First-principles data

elementary step CH$_{2}$C* + * → CHC* + H* on RuAl(100) with Al termination | RPBE//rev-vdW-DF2 (remark: not checked against measurements) | ΔE$_{r}$ (each adsorbed species calculated separately): 0.11 eV
titanium disilicide (TiSi$_{2}$) [Fddd, #70], Si randomly substituted for Ti, 2.9 per 100 lattice sites, or 9% of the Ti sites | PBEsol | root mean square deviation (RMSD) of atomic positions from the lattice sites: 0.10 Å | largest principal strain against the perfect crystal at equal volume (in any cell, uncertain by up to 2 points): 0.9 %
cuprite (red copper oxide), Cu-site In (InCu), with the pure elements as reservoirs | HSE06 (remark: not checked against measurements) | formation energy ΔE$_{f}$ with the Fermi level at the center of the bandgap: 0.92 eV | defect charge state q (E$_{F}$ at midgap): 0.00 e | E$_{f}$(q = +1, E$_{F}$ = E$_{VBM}$): 0.36 eV | E$_{f}$(q = 0, E$_{F}$ = E$_{VBM}$): 0.92 eV
uncharged 180° domain wall in an SnS-type monolayer of SnSe, at +2% strain along the armchair axis with the other axis held, started on a row with an upper metal, two walls per 6 cells | r2SCAN+rVV10 (remark: not checked against measurements; the wall may be at a saddle, and functionals differ widely) | domain-wall energy per unit length (negative when stripes are favoured): 60.43 meV/Å | maximum polar displacement within a domain as a fraction of the single-domain value: 0.95
dissociation of adsorbed CH$_{3}$C(CH)O into adsorbed CH$_{3}$CCH and O on the Al/Co-terminated CoAl(110) surface | r2SCAN+rVV10//rev-vdW-DF2 (remark: the same calculation in rev-vdW-DF2 missed its lab check; the slab's lower magnetic state isn't used) | E$_{a}$ from the adsorbed reactant: 0.10 eV
gaseous AlI, name: aluminium monoiodide | r2SCAN-D4//ωB97X-D3(BJ) (remark: this method's mean absolute error is over its lab check's limit) | VIE: 8.53 eV
missing oxygen atom in the amorphous InGaZnO$_{4}$ network, 168-atom sample no. 8 | HSE06 + transition-state theory with r2SCAN prefactors (remark: a learned potential made the glass; not checked against measurements; corrected for the glass's own relaxation; a lower path may be missing) | effective activation energy of defect diffusion, charge state +2, 100 to 400 °C: 1.39 eV | log10 D$_{0}$ (cm²/s), q = +2, 100–400 °C: -1.4
hcp-Hf symmetric tilt GB, GB plane (10$\bar{1}$4), tilt axis [1$\bar{2}$10] | r²SCAN (remark: may depend on the cell's size) | distance from the center of the largest interstitial hole to the nearest nucleus: 2.47 Å
the second transition state in the aqueous cleavage of the Si-C bond of Si(OH)3-CH2SiH3 (a cluster model of SiC or SiCO) by F⁻, no further explicit waters, etchant at 1 mol/L, associative path; at this point: Si-C breaks and H transfer | B3LYP-D4/C-PCM | Si–C(leaving group) distance: 2.867 Å | imaginary frequency (absolute value): 267 cm^-1
reaction MoH2Cp2* → MoH2(cyclo[CCHCHCHCH])(Cp)* + H* on Si-terminated Mo3Si(110) | rev-vdW-DF2 (remark: this method puts whole depositions too far uphill) | ΔE$_{r}$ (each adsorbed species calculated separately): -1.09 eV
removal of one fluorine atom from an isolated GeF$_{3}$ molecule to leave GeF$_{2}$ | B2GP-PLYP-D3(BJ)//ωB97X-D3(BJ) (remark: not checked against measurements) | energy required to break the bond at T = 0 K: 2.86 eV
GaAl7N8 [Cm], P on Ga's site, an ordered alloy | HSE06 (remark: a further charge may be stable) | highest stable defect charge state: 2 e | lower end of the stable charge-state range: 0.00 e